First-principles data

Calculations on an ordered monolayer of the thiol C11H24OS (R-SH → RS* + ½ H2, R = 11-hydroxyundecyl) on (0001) face of bare ruthenium with optB88-vdW on rev-vdW-DF2 geometries (remark: not checked against measurements; a small difference, which magnifies errors) yield a reaction energy per added molecule (on going from 3.97 to 4.54 per nm², negative if favourable) of -3.7 eV and a reaction energy per added molecule (on going from 4.54 to 5.29 per nm², negative if favourable) of -2.5 eV.

With r²SCAN+rVV10, we obtain for a single Cu adatom on a pseudomorphic Cu monolayer on Mo(110) (remark: not checked against measurements; it's partly embedded in the top layer; the added element's arrangement is assumed) a hopping diffusion barrier in the easiest direction of 0.451 eV and a barrier for exchange with a surface atom of 0.117 eV.

Calculations on the reaction CuCl* + SiH3* → Cu* + SiH3Cl* on Cu(111) with harmonic transition-state theory on RPBE//rev-vdW-DF2 (remark: the saddle is only one stage's, and another may be higher; DFT didn't follow the whole path) yield a log10 of the forward rate constant in s⁻¹ (200 °C, per site at unit coverages) of 6.0, a log10 of the forward rate constant in s⁻¹ (300 °C, per site at unit coverages) of 6.9, a log10 of the forward rate constant in s⁻¹ (400 °C, per site at unit coverages) of 7.6 and a log10 of the backward rate constant in s⁻¹ (300 °C, per site at unit coverages) of 12.1.

Calculations on a C atom (bonded to 2 H, C and Ga, and to Ti of the surface; one of 2 alike) of intact adsorbed GaEt3 on clean TiN(100) (surface coverage 0.86 nm⁻²) with r²SCAN on r²SCAN+rVV10 geometries yield a Bader charge of C (ground state) of -0.39 e and a range of the initial-state C 1s shifts over the like atoms (highest less lowest) of 0.08 eV.

With scalar-relativistic r²SCAN, we obtain for the Ge + La system (two neutral atoms in free space) (lowest-energy electronic state found) an energy of the next electron configuration found above the lowest (1.4 Å apart) of 0.07 eV, an energy of the next electron configuration found above the lowest (1.5 Å apart) of 0.20 eV, an energy of the next electron configuration found above the lowest (1.6 Å apart) of 0.37 eV, an energy of the next electron configuration found above the lowest (1.8 Å apart) of 0.64 eV, an energy of the next electron configuration found above the lowest (2.2 Å apart) of 0.76 eV and an energy of the next electron configuration found above the lowest (2.4 Å apart) of 0.34 eV.

With PBEsol, we obtain for an Y dopant on an Al site in α-aluminium oxide (electrically neutral) a distance from Y to O (the 3 nearest O) of 2.05 Å, a stretching force constant between Y and O (the 3 nearest O) of 14.7 eV/Å², a distance from Y to O (the 4th to 6th nearest O) of 2.29 Å and a stretching force constant between Y and O (the 4th to 6th nearest O) of 3.4 eV/Å².

With ωB97M-V//ωB97X-D3(BJ), we obtain for gaseous IrCp(OH2)⁻ (in loosely held pieces, anion of: aqua(cyclopentadienyl)iridium) a ground-state spin multiplicity of 4.

Calculations on Ir on Si's site in β-Si3N4 in P63/m (net spin 1 μB at charge -2 and 0 μB at charge -3, in a metastable form at charge -2) with r2SCAN (remark: the spin is unsure; such energies were too low in their lab check) yield a vertical emission energy if radiative (electron capture at charge -2) of 0.35 eV, a vertical photoionization energy (electron release from charge -3) of 2.80 eV, a vertical emission energy if radiative (hole capture at charge -3) of 2.19 eV and a vertical photoionization energy (hole release from charge -2) of 4.64 eV.

Calculations on carbon atom replacing tellurium in a free-standing GaTe monolayer with rev-vdW-DF2 (remark: not checked against measurements) yield a formation energy when neutral (from graphite and solid Te) of 3.74 eV.

Calculations on a Ga-on-As antisite defect in gallium monoarsenide (GaAs) (charge +1, spin 3/2, about Td symmetry, nucleus: As with 4 Ga at 2.45 to 2.46 Å, 6.94 Å from the atom with the most spin, mean of 12 alike) with DD-PBE0 on HSE06 geometries (remark: the ground state is unsure) yield a quadrupole coupling eQVzz/h of ⁷⁵As of -1.54 MHz and a net spin on the atom (in its Voronoi cell) of 0.004 electrons.

Calculations on an O atom (neighbours Ga at 1.93 Å (which has 4 O), Ga at 2.00 Å (6 O), In at 2.23 Å (5 O), In at 2.55 Å (5 O); 2.48 Å from the defect) at an O vacancy (charge 0; the missing O was bonded to 1 In, 1 Ga and 2 Zn; nearest metals Zn at 1.8 Å, Ga at 1.9 Å, In at 2.0 Å, Zn at 2.5 Å and Zn at 3.7 Å) in amorphous InGaZnO4 (cooled at 270 K/ps) (1 eV broadening, energy scale calibrated to ZnO's measured peak) with LAK with a full core hole on r²SCAN geometries (remark: not checked against measurements; a learned potential made the glass) yield a peak cross-section of the O K-edge absorption (1st of 3 peaks) of 0.68 Mb, a peak cross-section of the O K-edge absorption (2nd of 3 peaks) of 0.81 Mb and a peak cross-section of the O K-edge absorption (3rd of 3 peaks) of 0.73 Mb.

With RPBE on r²SCAN geometries, we obtain for Si_i migration in zirconium (Zr) in P63/mmc, no. 194 (remark: not checked against measurements) a solution energy at the highest saddle (against bulk Si) of 0.86 eV.

With PBEsol, we obtain for a monolayer of GeSe isostructural with SnS (+2% in-plane biaxial strain, coherent polarization reversal, lattice parameters held fixed) (remark: not checked against measurements) a switching barrier of 36.97 meV per 4-atom cell.

With r2SCAN, we obtain for an O atom (bonded to 3 Ga; to 4 Ga without the defect; 2.87 Å from the defect) at an O vacancy holding one H (charge -1; as H on metal; the missing O was bonded to 3 Ga; nearest metals Ga at 1.3 Å, Ga at 1.6 Å, Ga at 2.6 Å, Ga at 3.5 Å and Ga at 3.5 Å) in amorphous Ga2O3 (remark: such values missed their lab check; a learned potential made the glass; metals trap two of the electrons, and in HSE06 such forms are almost never as stable as charge +1) a quadrupole coupling C_Q of ¹⁷O of 4.83 MHz and a field-gradient asymmetry η of 0.44.

Calculations on magnesium and tantalum co-doped AlN, hexagonal BN-like polymorph with planarity enforced, 16.7% and 8.33% of cation sites respectively (wz (0001) in-plane lattice, ε_∥ = -3%, 1 SQS, Al36Mg8Ta4N48) with r²SCAN+rVV10 yield a volume per cation site of 19.12 Å³, a c/a ratio of 1.505 and a mean in-plane stress (positive if tensile) of -51.3 GPa.

With HSE06, we obtain for the F interstitial in ordered Hf0.5Zr0.5O2 in Cmmm, no. 65 (remark: a lower state may be missing; the guest may have taken a host atom's site; this method missed its lab check) a highest stable charge of 1 e.

With HSE06 on r²SCAN geometries, we obtain for an O atom (bonded to 2 In and 2 Zn at 1.86 to 2.17 Å) in non-crystalline In–Ga–Zn oxide with [In]:[Ga]:[Zn] = 1:1:2 (quenched sample no. 4, free of defects) (remark: such values missed their lab check; a learned potential made the glass) a quadrupole coupling C_Q of ¹⁷O of 1.91 MHz.

Calculations on the perovskite polymorph of BaZrO3 (relaxed to zero stress, I4/mcm symmetry) with r²SCAN+rVV10 (remark: not checked against measurements; its symmetry isn't settled) yield an effective coordination number of Zr of 6, a largest displacement of Zr from its ideal site of 0.00 Å and a largest displacement of O from its ideal site of 0.10 Å.

With r²SCAN+rVV10, we obtain for N,N-dimethylaniline adsorbed on bare tungsten(110) (1.13 nm² supercell) a molecular adsorption energy (negative if bound) of -3.79 eV.

With r²SCAN on r²SCAN+rVV10 geometries, we obtain for an O atom (bonded to C and Sn; accepting an H bond from O; one of 4 alike) of intact adsorbed Sn(OMe)4 on α-cristobalite SiO2(101) with 4.9 single silanols per nm² (coverage 0.61 per nm²) a Bader charge of O (ground state) of -1.20 e, a Bader charge of O (with the core hole, counting its charge) of -0.71 e, an adsorbate's gain of Bader electrons with the core hole (which overstates the charge transfer) of 0.12 and a range of the initial-state O 1s shifts over the like atoms (highest less lowest) of 0.41 eV.

Calculations on the B + Ca system (two neutral atoms in free space) (lowest-energy state found, with respect to the isolated atoms) with scalar-relativistic CCSD(T) (remark: not checked against measurements) yield an interaction energy (0.35 Å apart) of 705.3 eV, an interaction energy (0.4 Å apart) of 507.7 eV, an interaction energy (0.45 Å apart) of 379.0 eV, an interaction energy (0.5 Å apart) of 292.2 eV, an interaction energy (0.6 Å apart) of 182.9 eV and an interaction energy (0.7 Å apart) of 114.1 eV.

With RPBE-D3//r²SCAN+rVV10, we obtain for CF2 on fluorinated m-HfO2(001) (7.6 bridging F/nm²) (coverage 0.95 per nm², reacted: split into CF (on Hf and O) and F (on Hf), 1 C-F bond opened) (remark: not checked against measurements; one of several forms of this termination; the surface is metastable, as it has a lower form; other products may be lower) a reactive adsorption energy from the gas (negative if exothermic) of -2.23 eV.

Calculations on H2 adsorbed on a full inhibitor layer of butanethiol (bound by BuSH + OH* → C4H9S* + H2O; 3.1 per nm²) on a-Ta2O5 slab with 4.7 surface OH per nm² (1.27 nm² supercell) with r²SCAN+rVV10 (remark: one patch of a glass that a learned potential made; the slab has a lower form) yield a change in the cell's dipole moment on adsorption (positive if its positive end points outward) of -0.01 e Å, a zero-point correction to the adsorption energy of 0.08 eV and a harmonic entropy of adsorption (250 °C, 1 bar) of -87 J/(mol K).

With PBEsol on HSE06 geometries, we obtain for an As dopant on a Ga site in gallium mononitride (GaN) (charge +1, spin 1/2, about C3v symmetry, nucleus: Ga with 4 N at 1.93 to 1.99 Å, 5.17 Å from the atom with the most spin, mean of 3 alike) (remark: this charge is never the stable one) a quadrupole coupling eQVzz/h of ⁶⁹Ga of 18.8 MHz and a net spin on the atom (in its Voronoi cell) of 0.010 electrons.

Calculations on the complex formed by a Ga dopant on an In site and a N dopant on an O site in bixbyite indium sesquioxide in Ia-3, no. 206 (charge -1, on the In site with 6 O at 2.18 Å, atom: In with 1 N at 2.16 Å and 5 O at 2.16 to 2.29 Å, 2.2 Å from the defect) with HSE06 ΔSCF on r²SCAN geometries (remark: such values missed their lab check, which had only other elements) yield a core-level In 3d binding-energy shift (relative to the same site in the perfect crystal) of -0.72 eV and a core-level In 3d binding-energy shift (relative to the mean over In's sites in the perfect crystal) of -0.71 eV.

Calculations on the reaction CH3C(O)O* + O* → CH2C(O)O* + OH* on Ir(211) with optB88-vdW//rev-vdW-DF2 (remark: the same calculation in rev-vdW-DF2 missed its lab check) yield an activation barrier from the separately adsorbed reactants of 2.13 eV.

Calculations on B2LuOs in Pnma, no. 62 (DFT-r2SCAN optimised structure, b_0 < a_0 < c_0) with PBEsol yield a product ρλ of resistivity and mean free path (constant mean free path, along a) of 25.7 ×10⁻¹⁶ Ω m², a product ρλ of resistivity and mean free path (constant mean free path, along b) of 31.1 ×10⁻¹⁶ Ω m², a product ρλ of resistivity and mean free path (constant mean free path, along c) of 33.4 ×10⁻¹⁶ Ω m² and a product ρλ of resistivity and mean free path (constant mean free path, from the conductivity's mean over directions) of 29.7 ×10⁻¹⁶ Ω m².

With r²SCAN+rVV10, we obtain for the removal of one surface atom as SiCl4(g) on initially bare Si(100), with buckled dimers (p(2×2)), after adsorbing 13.5 Cl per nm² (1.18 nm² cell) (remark: not checked against measurements; a rebuilt layer, which a real surface needn't reach; an upper bound) a removal energy (at the easiest site found, with any ligands taken from the surface) of 1.67 eV.

With scalar-relativistic CCSD(T), we obtain for the Te + Lu system (two neutral atoms in free space) (lowest electronic state found, head-on collision, vs. center-of-mass energy) (remark: not checked against measurements) a distance of closest approach (at 1 eV) of 2.035 Å, a distance of closest approach (at 3 eV) of 1.960 Å, a distance of closest approach (at 10 eV) of 1.792 Å, a distance of closest approach (at 30 eV) of 1.554 Å, a distance of closest approach (at 100 eV) of 1.252 Å and a distance of closest approach (at 300 eV) of 0.987 Å.

Calculations on the F + V system (two neutral atoms in free space) (lowest unrestricted SCF solution located) with scalar-relativistic r²SCAN yield a net number of unpaired spins (1 Å apart) of 2, a net number of unpaired spins (1.1 Å apart) of 2, a net number of unpaired spins (1.2 Å apart) of 2, a net number of unpaired spins (1.3 Å apart) of 4, a net number of unpaired spins (1.4 Å apart) of 4 and a net number of unpaired spins (1.5 Å apart) of 4.

With optB88-vdW//rev-vdW-DF2, we obtain for the reaction CH3NCH2* → CH3NCH* + H* on Rh(111) (remark: not checked against measurements) a reaction energy (each species adsorbed separately) of -0.18 eV.

With rev-vdW-DF2, we obtain for an adlayer of atomic H on Al-terminated RuAl(100) (1.07 nm² cell) (remark: lies above a mixture of thinner and denser layers in rev-vdW-DF2) a work function (3.7 per nm²) of 4.07 eV, a mean Bader charge per adsorbate (3.7 per nm²) of -0.57 e, a work function (7.4 per nm²) of 4.71 eV, a mean Bader charge per adsorbate (7.4 per nm²) of -0.56 e, a work function (11.2 per nm²) of 4.88 eV and a mean Bader charge per adsorbate (11.2 per nm²) of -0.55 e.